r2SCAN+rVV10 gives C4H8Cl2CuN2O4 in C2/c a shear modulus of 11.6 GPa, a Young's modulus of 29.9 GPa, a Poisson ratio of 0.29, a density of 2.16 g/cm³, a hydrostatic bulk modulus of 23.3 GPa and a universal anisotropy index of 0.71.
r²SCAN gives Ti4Ir2In5 in P2/m a shear modulus of 63.4 GPa, a Young's modulus of 160 GPa, a Poisson ratio of 0.27, a density of 9.21 g/cm³, a hydrostatic bulk modulus of 113 GPa and a universal anisotropy index of 0.35.
r²SCAN gives LiDyGe in P-62m a shear modulus of 52.2 GPa, a Young's modulus of 123 GPa, a Poisson ratio of 0.18, a density of 6.62 g/cm³, a hydrostatic bulk modulus of 64.3 GPa and a universal anisotropy index of 0.24.
r2SCAN+U predicts that ZnNiScO4 in C2/c has a shear modulus of 68.0 GPa, a Young's modulus of 180 GPa, a Poisson ratio of 0.32, a density of 5.09 g/cm³, a hydrostatic bulk modulus of 169 GPa and a universal anisotropy index of 0.45.
r2SCAN+rVV10 predicts that Zr(H2PO4)(PO4)·2H2O in P2_1 has a shear modulus of 15.4 GPa, a Young's modulus of 39.5 GPa, a Poisson ratio of 0.28, a density of 2.48 g/cm³, a hydrostatic bulk modulus of 24.3 GPa and a universal anisotropy index of 7.3. Experiment gives it a density of 2.43 g/cm³ (γ).
r²SCAN gives La2Au3ZnSi4 in P-4m2 a shear modulus of 42.8 GPa, a Young's modulus of 114 GPa, a Poisson ratio of 0.33, a density of 8.92 g/cm³, a hydrostatic bulk modulus of 110 GPa and a universal anisotropy index of 0.10.
r²SCAN gives Ti4Zn2O in Fd-3m a shear modulus of 72.2 GPa, a Young's modulus of 187 GPa, a Poisson ratio of 0.29, a density of 5.84 g/cm³, a hydrostatic bulk modulus of 151 GPa and a universal anisotropy index of 0.42.
r2SCAN+U gives CoFeTa4O12 in Cmmm a shear modulus of 89.9 GPa, a Young's modulus of 235 GPa, a Poisson ratio of 0.31, a density of 8.23 g/cm³, a hydrostatic bulk modulus of 205 GPa and a universal anisotropy index of 1.2.
r²SCAN gives KScS2 in R-3m a shear modulus of 34.8 GPa, a Young's modulus of 85.8 GPa, a Poisson ratio of 0.23, a density of 2.68 g/cm³, a hydrostatic bulk modulus of 53.6 GPa and a universal anisotropy index of 0.41.
r2SCAN+rVV10 predicts that Bi3SbTe6 in R-3m has a shear modulus of 18.8 GPa, a Young's modulus of 46.6 GPa, a Poisson ratio of 0.24, a density of 7.29 g/cm³, a hydrostatic bulk modulus of 27.7 GPa and a universal anisotropy index of 1.7.
r²SCAN predicts that RhRuO4 in P2_1/c has a shear modulus of 105 GPa, a Young's modulus of 280 GPa, a Poisson ratio of 0.33, a density of 7.13 g/cm³, a hydrostatic bulk modulus of 264 GPa and a universal anisotropy index of 2.9.
r²SCAN predicts that NaGeSbO5 in C2/c has a shear modulus of 53.1 GPa, a Young's modulus of 136 GPa, a Poisson ratio of 0.28, a density of 5.00 g/cm³, a hydrostatic bulk modulus of 98.2 GPa and a universal anisotropy index of 2.1.